DFT results

When the (100) surface of CrAsTe (Pca21) (12.6 Å film) is calculated with PBEsol, the maximum atom-resolved spin moment is 2.929 μB.

When a S-on-F substitution (S_F) in cubic rubidium hexafluorotitanate (1 in 24) is calculated with mBEEF (remark: doubtful: the result may have an error that comes from the set-up or the analysis), the maximum atom-resolved spin moment is 0.561 μB.

We ran r2SCAN on CuPtF6 (P-1) and found that its maximum atom-resolved spin moment is 0.781 μB.

We ran vdW-DF2 on GaCr₃Zn₂Se₈ (R-3m, No. 166) (remark: not the ground state) and found that its maximum atom-resolved spin moment is 2.868 μB.

When CaMnSi2O6 (C2/c) is calculated with r2SCAN (remark: not the ground state), the maximum atom-resolved spin moment is 4.370 μB.

When LiCr₉Si₁₇ (C2, No. 5) is calculated with LDA (remark: doubtful), the maximum atom-resolved spin moment is 0.002 μB.

We ran r2SCAN on a slab cut parallel to the (010) plane of V₂NiSe₄ (about 8 Å thick, with Te for the outermost Se) (remark: doubtful) and found that its maximum atom-resolved spin moment is 2.101 μB.

We ran r2SCAN on NaHf2VF11 (C2/m) and found that its maximum atom-resolved spin moment is 2.426 μB.

When NiCs₂P₂S₆ (P2₁/c, No. 14) is calculated with PBEsol, the maximum atom-resolved spin moment is 1.231 μB.

We ran PBEsol0 on a neutral S vacancy (next to 2 Ba and 4 Sr) in BaSr3S4 (Cmmm) (48-atom cell) and found that its maximum atom-resolved spin moment is 0.000 μB.

We ran HSE06 on CmPd₃ (Pm-3m, No. 221) and found that its maximum atom-resolved spin moment is 6.828 μB.

We ran r2SCAN on the (101) surface of iron indium sulfide (I-42m, No. 121) (14.8 Å film) and found that its maximum atom-resolved spin moment is 3.333 μB.

We ran vdW-DF2 on a free-standing 2D crystal of CoAgCl₃ and found that its maximum atom-resolved spin moment is 2.423 μB.

When MoSc₂MgO₆ (R3, No. 146) is calculated with mBEEF, the maximum atom-resolved spin moment is 1.651 μB.

When the (001) surface of protactinium tetrachloride (I4₁/amd, No. 141) (13.1 Å film) is calculated with mTASK, the maximum atom-resolved spin moment is 1.127 μB.

We ran r2SCAN+SOC on the (100) surface of MnAuCs₂Br₆ (I4/mmm, No. 139) (7.7 Å film) and found that its maximum atom-resolved spin moment is 3.946 μB and its largest single-atom μ_orb (magnitude) is 0.021 μB.

We ran HSE06 on a neutral missing Zr atom (v_Zr) (site 2 of 2) in CrTi₂Zr₂N₅ (I4mm, No. 107) (50-atom cell) (remark: not the ground state) and found that its maximum atom-resolved spin moment is 2.681 μB.

When a W-on-Mo substitution (W_Mo) in Mo₂TlPrO₈ (P4/nnc, No. 126) (1 in 4) is calculated with LDA+U+SOC (remark: doubtful), the maximum atom-resolved spin moment is 1.854 μB.

We ran HSE06 on an Y-on-Mg substitution (Y_Mg) in chalcopyrite magnesium silicon arsenide (1 in 16) and found that its maximum atom-resolved spin moment is 0.028 μB.

When the (100) surface of NpNaCO₅ (Pmn2₁, No. 31) (12.2 Å film) is calculated with PBEsol, the maximum atom-resolved spin moment is 1.616 μB.

When Ti₂FeLiO₆ (R3, No. 146) is calculated with PBEsol (remark: not the ground state), the maximum atom-resolved spin moment is 3.813 μB.

When the (010) surface of IrCs₄O₄ (C2/m, No. 12) (6.7 Å film) is calculated with r2SCAN, the maximum atom-resolved spin moment is 1.634 μB.

When plutonium triiodide (Cmcm, No. 63) is calculated with LDA+U+SOC (remark: doubtful: differences from other cells or methods may come from unequal k-meshes, smearings or other settings), the maximum atom-resolved spin moment is 4.652 μB and the largest single-atom μ_orb (magnitude) is 3.919 μB.

When elpasolite CrNaK₂F₆ is calculated with LDA, the maximum atom-resolved spin moment is 2.949 μB.